{"formula": "Sn5Te6", "sg": "R-3m", "xc": "r²SCAN", "TCR at 300 K [% per K]": 0.34, "volume resistivity at 77 K [μΩ·cm]": 25, "electrical resistivity ρ at 300 K of a 8 nm wire oriented along the most favourable of the three axes [μΩ·cm]": 130, "current-weighted MFP at 300 K [nm]": 3.9, "Drude scattering time τ at 300 K [fs]": 6.9, "electronic thermal conductivity κe at 300 K estimated using the Wiedemann-Franz law [W/m-K]": 6.7}
{"formula": "W₅Nb", "sg": "Cmmm", "xc": "PBEsol + SOC", "TCR at 300 K [% per K]": 0.37, "volume resistivity at 77 K [μΩ·cm]": 0.63, "electrical resistivity ρ at 300 K of a 8 nm wire oriented along the most favourable of the three axes [μΩ·cm]": 16, "current-weighted MFP at 300 K [nm]": 22, "Drude scattering time τ at 300 K [fs]": 22, "electronic thermal conductivity κe at 300 K estimated using the Wiedemann-Franz law [W/m-K]": 150}
{"formula": "Sn₂Al₂Sr₃", "sg": "Immm", "xc": "PBEsol + SOC", "TCR at 300 K [% per K]": 0.35, "volume resistivity at 77 K [μΩ·cm]": 11, "electrical resistivity ρ at 300 K of a 8 nm wire oriented along the most favourable of the three axes [μΩ·cm]": 57, "current-weighted MFP at 300 K [nm]": 7.9, "Drude scattering time τ at 300 K [fs]": 15, "electronic thermal conductivity κe at 300 K estimated using the Wiedemann-Franz law [W/m-K]": 12}
{"formula": "InCa", "sg": "I4/mmm", "xc": "r²SCAN", "TCR at 300 K [% per K]": 0.35, "volume resistivity at 77 K [μΩ·cm]": 5.1, "electrical resistivity ρ at 300 K of a 8 nm wire oriented along the most favourable of the three axes [μΩ·cm]": 19, "current-weighted MFP at 300 K [nm]": 9.3, "Drude scattering time τ at 300 K [fs]": 12, "electronic thermal conductivity κe at 300 K estimated using the Wiedemann-Franz law [W/m-K]": 29}
{"formula": "tetradymite-type Hf₂PTe₂", "sg": "R3̄m", "xc": "PBEsol + SOC", "TCR at 300 K [% per K]": 0.36, "volume resistivity at 77 K [μΩ·cm]": 7.0, "electrical resistivity ρ at 300 K of a 8 nm wire oriented along the most favourable of the three axes [μΩ·cm]": 47, "current-weighted MFP at 300 K [nm]": 5.7, "Drude scattering time τ at 300 K [fs]": 9.0, "electronic thermal conductivity κe at 300 K estimated using the Wiedemann-Franz law [W/m-K]": 19}
{"formula": "B2 MgAu", "sg": "Pm-3m", "xc": "r²SCAN", "TCR at 300 K [% per K]": 0.34, "volume resistivity at 77 K [μΩ·cm]": 1.3, "electrical resistivity ρ at 300 K of a 8 nm wire oriented along the most favourable of the three axes [μΩ·cm]": 15, "current-weighted MFP at 300 K [nm]": 16, "Drude scattering time τ at 300 K [fs]": 10, "electronic thermal conductivity κe at 300 K estimated using the Wiedemann-Franz law [W/m-K]": 130}
{"formula": "YZn3Si", "sg": "I4mm", "xc": "r²SCAN", "TCR at 300 K [% per K]": 0.36, "volume resistivity at 77 K [μΩ·cm]": 2.3, "electrical resistivity ρ at 300 K of a 8 nm wire oriented along the most favourable of the three axes [μΩ·cm]": 33, "current-weighted MFP at 300 K [nm]": 17, "Drude scattering time τ at 300 K [fs]": 20, "electronic thermal conductivity κe at 300 K estimated using the Wiedemann-Franz law [W/m-K]": 51}
{"formula": "Nb₇As₄", "sg": "C2/m", "xc": "PBEsol", "TCR at 300 K [% per K]": 0.36, "volume resistivity at 77 K [μΩ·cm]": 16, "electrical resistivity ρ at 300 K of a 8 nm wire oriented along the most favourable of the three axes [μΩ·cm]": 120, "current-weighted MFP at 300 K [nm]": 2.2, "Drude scattering time τ at 300 K [fs]": 7.2, "electronic thermal conductivity κe at 300 K estimated using the Wiedemann-Franz law [W/m-K]": 6.8}
{"formula": "GaMg", "sg": "I4₁/a", "xc": "r²SCAN", "TCR at 300 K [% per K]": 0.35, "volume resistivity at 77 K [μΩ·cm]": 4.2, "electrical resistivity ρ at 300 K of a 8 nm wire oriented along the most favourable of the three axes [μΩ·cm]": 38, "current-weighted MFP at 300 K [nm]": 7.6, "Drude scattering time τ at 300 K [fs]": 8.3, "electronic thermal conductivity κe at 300 K estimated using the Wiedemann-Franz law [W/m-K]": 31}
{"formula": "Ni₃B", "sg": "Pnma", "xc": "r²SCAN", "TCR at 300 K [% per K]": 0.39, "volume resistivity at 77 K [μΩ·cm]": 2.1, "electrical resistivity ρ at 300 K of a 8 nm wire oriented along the most favourable of the three axes [μΩ·cm]": 22, "current-weighted MFP at 300 K [nm]": 6.6, "Drude scattering time τ at 300 K [fs]": 22, "electronic thermal conductivity κe at 300 K estimated using the Wiedemann-Franz law [W/m-K]": 43}
{"formula": "Pt5SnP", "sg": "P4/mmm", "xc": "PBEsol + SOC", "TCR at 300 K [% per K]": 0.35, "volume resistivity at 77 K [μΩ·cm]": 8.1, "electrical resistivity ρ at 300 K of a 8 nm wire oriented along the most favourable of the three axes [μΩ·cm]": 44, "current-weighted MFP at 300 K [nm]": 4.9, "Drude scattering time τ at 300 K [fs]": 8.6, "electronic thermal conductivity κe at 300 K estimated using the Wiedemann-Franz law [W/m-K]": 19}
{"formula": "tetragonal Ta₅Si₃", "xc": "PBEsol + SOC", "TCR at 300 K [% per K]": 0.37, "volume resistivity at 77 K [μΩ·cm]": 15, "electrical resistivity ρ at 300 K of a 8 nm wire oriented along the most favourable of the three axes [μΩ·cm]": 96, "current-weighted MFP at 300 K [nm]": 4.2, "Drude scattering time τ at 300 K [fs]": 12, "electronic thermal conductivity κe at 300 K estimated using the Wiedemann-Franz law [W/m-K]": 7.5}
{"formula": "InPdDy", "sg": "P6̄2m", "xc": "r²SCAN", "TCR at 300 K [% per K]": 0.34, "volume resistivity at 77 K [μΩ·cm]": 11, "electrical resistivity ρ at 300 K of a 8 nm wire oriented along the most favourable of the three axes [μΩ·cm]": 36, "current-weighted MFP at 300 K [nm]": 4.0, "Drude scattering time τ at 300 K [fs]": 6.2, "electronic thermal conductivity κe at 300 K estimated using the Wiedemann-Franz law [W/m-K]": 13}
{"formula": "Y2AlSi2", "sg": "Immm", "xc": "r²SCAN", "TCR at 300 K [% per K]": 0.39, "volume resistivity at 77 K [μΩ·cm]": 2.7, "electrical resistivity ρ at 300 K of a 8 nm wire oriented along the most favourable of the three axes [μΩ·cm]": 27, "current-weighted MFP at 300 K [nm]": 7.7, "Drude scattering time τ at 300 K [fs]": 12, "electronic thermal conductivity κe at 300 K estimated using the Wiedemann-Franz law [W/m-K]": 28}
{"formula": "orthorhombic NiSi", "sg": "Pnma", "xc": "r²SCAN", "TCR at 300 K [% per K]": 0.39, "volume resistivity at 77 K [μΩ·cm]": 1.0, "electrical resistivity ρ at 300 K of a 8 nm wire oriented along the most favourable of the three axes [μΩ·cm]": 17, "current-weighted MFP at 300 K [nm]": 14, "Drude scattering time τ at 300 K [fs]": 18, "electronic thermal conductivity κe at 300 K estimated using the Wiedemann-Franz law [W/m-K]": 79}
{"formula": "CoScC₂", "sg": "P4/nmm", "xc": "r²SCAN", "TCR at 300 K [% per K]": 0.49, "volume resistivity at 77 K [μΩ·cm]": 0.68, "electrical resistivity ρ at 300 K of a 8 nm wire oriented along the most favourable of the three axes [μΩ·cm]": 28, "current-weighted MFP at 300 K [nm]": 30, "Drude scattering time τ at 300 K [fs]": 54, "electronic thermal conductivity κe at 300 K estimated using the Wiedemann-Franz law [W/m-K]": 64}
{"formula": "NbB2", "sg": "I41/amd", "xc": "r²SCAN", "TCR at 300 K [% per K]": 0.46, "volume resistivity at 77 K [μΩ·cm]": 0.73, "electrical resistivity ρ at 300 K of a 8 nm wire oriented along the most favourable of the three axes [μΩ·cm]": 16, "current-weighted MFP at 300 K [nm]": 7.1, "Drude scattering time τ at 300 K [fs]": 7.7, "electronic thermal conductivity κe at 300 K estimated using the Wiedemann-Franz law [W/m-K]": 78}
{"formula": "D022 Al₃Ta", "xc": "r²SCAN", "TCR at 300 K [% per K]": 0.42, "volume resistivity at 77 K [μΩ·cm]": 2.0, "electrical resistivity ρ at 300 K of a 8 nm wire oriented along the most favourable of the three axes [μΩ·cm]": 79, "current-weighted MFP at 300 K [nm]": 33, "Drude scattering time τ at 300 K [fs]": 53, "electronic thermal conductivity κe at 300 K estimated using the Wiedemann-Franz law [W/m-K]": 30}
{"formula": "PtIn2", "sg": "Fm-3m", "xc": "r²SCAN", "TCR at 300 K [% per K]": 0.35, "volume resistivity at 77 K [μΩ·cm]": 1.2, "electrical resistivity ρ at 300 K of a 8 nm wire oriented along the most favourable of the three axes [μΩ·cm]": 17, "current-weighted MFP at 300 K [nm]": 17, "Drude scattering time τ at 300 K [fs]": 13, "electronic thermal conductivity κe at 300 K estimated using the Wiedemann-Franz law [W/m-K]": 130}
{"formula": "SnAl₅Ba₅", "sg": "P6̄m2", "xc": "r²SCAN", "TCR at 300 K [% per K]": 0.35, "volume resistivity at 77 K [μΩ·cm]": 16, "electrical resistivity ρ at 300 K of a 8 nm wire oriented along the most favourable of the three axes [μΩ·cm]": 100, "current-weighted MFP at 300 K [nm]": 7.3, "Drude scattering time τ at 300 K [fs]": 12, "electronic thermal conductivity κe at 300 K estimated using the Wiedemann-Franz law [W/m-K]": 8.9}
{"formula": "Zn₂Sm", "sg": "Imma", "xc": "r²SCAN", "TCR at 300 K [% per K]": 0.35, "volume resistivity at 77 K [μΩ·cm]": 11, "electrical resistivity ρ at 300 K of a 8 nm wire oriented along the most favourable of the three axes [μΩ·cm]": 62, "current-weighted MFP at 300 K [nm]": 2.8, "Drude scattering time τ at 300 K [fs]": 5.7, "electronic thermal conductivity κe at 300 K estimated using the Wiedemann-Franz law [W/m-K]": 13}
{"formula": "hexagonal WC", "xc": "r²SCAN", "TCR at 300 K [% per K]": 0.53, "volume resistivity at 77 K [μΩ·cm]": 0.82, "electrical resistivity ρ at 300 K of a 8 nm wire oriented along the most favourable of the three axes [μΩ·cm]": 40, "current-weighted MFP at 300 K [nm]": 25, "Drude scattering time τ at 300 K [fs]": 39, "electronic thermal conductivity κe at 300 K estimated using the Wiedemann-Franz law [W/m-K]": 57}
{"formula": "LaRhSi", "sg": "P213", "xc": "r²SCAN", "TCR at 300 K [% per K]": 0.36, "volume resistivity at 77 K [μΩ·cm]": 14, "electrical resistivity ρ at 300 K of a 8 nm wire oriented along the most favourable of the three axes [μΩ·cm]": 120, "current-weighted MFP at 300 K [nm]": 5.7, "Drude scattering time τ at 300 K [fs]": 13, "electronic thermal conductivity κe at 300 K estimated using the Wiedemann-Franz law [W/m-K]": 10}
{"formula": "PdRuY₂", "sg": "P4/mmm", "xc": "r²SCAN", "TCR at 300 K [% per K]": 0.36, "volume resistivity at 77 K [μΩ·cm]": 1.9, "electrical resistivity ρ at 300 K of a 8 nm wire oriented along the most favourable of the three axes [μΩ·cm]": 11, "current-weighted MFP at 300 K [nm]": 22, "Drude scattering time τ at 300 K [fs]": 33, "electronic thermal conductivity κe at 300 K estimated using the Wiedemann-Franz law [W/m-K]": 67}